Simulation summary

[DD-RSH-CAM with spin-orbit coupling] Cl3 K1 Sr1 in R3c: calculated band-gap energy = 9.2 eV
[DD-r2SCANH with spin-orbit coupling] α-BaHf(PO₄)₂: calculated band-gap energy = 8.9 eV
[HSE06] Th(SO4)2 in I-4m2: calculated band-gap energy = 7.1 eV
[HSE06] Ba1 In2 Te4 in Cccm: calculated band-gap energy = 1.7 eV